Computed values

partially Br-exchanged AlN(10-10) (2.2 NH2 per nm² replaced by Br), originally with one NH2 on each top Al and one H on each top N, 0.93 nm² cell / r2SCAN+rVV10 (remark: from a provisional projection) / back-bond strength as mean ICOHP before modification, Al–N bonds that stay intact at surface Al bonding to 1 added Br -5.41 eV / mean ICOHP of the intact Al–N back bonds after modification, for surface Al bonded to 1 added Br -5.55 eV
initially bare ZrN(100) after substitution of 1.2 N per nm², each by 3 Cl, 0.84 nm² cell / r2SCAN+rVV10 (remark: from a provisional projection) / back-bond strength as mean ICOHP before modification, Zr–N bonds that stay intact at surface Zr bonding to 1 added Cl -3.70 eV / mean ICOHP of the intact Zr–N back bonds after modification, for surface Zr bonded to 1 added Cl -3.62 eV
rearranged form of amorphous Si3N4 with F and NH, after adsorbing 6.9 HF per nm², 1.16 nm² cell / r2SCAN+rVV10 (remark: a rebuilt layer, which a real surface needn't reach; from a provisional projection; one patch of a glass that a learned potential made) / back-bond strength as mean ICOHP before modification, Si–N bonds that stay intact at surface Si bonding to 1 added F -8.22 eV / mean ICOHP of the intact Si–N back bonds after modification, for surface Si bonded to 1 added F -8.51 eV
GaN(0001), with NH2 on three in four of the top Ga atoms and NH3 on the rest, after replacing 5.7 NH2 per nm² by Cl, 1.05 nm² cell / r2SCAN+rVV10 (remark: from a provisional projection; the polar slab has an unscreened field) / back-bond strength as mean ICOHP before modification, Ga–N bonds that stay intact at surface Ga bonding to 1 added Cl -5.80 eV / mean ICOHP of the intact Ga–N back bonds after modification, for surface Ga bonded to 1 added Cl -5.72 eV